{"formula": "AuIrMn6", "sg": "P-6m2, #187", "xc": "PW91", "calculated band gap E_g [eV]": 0.00}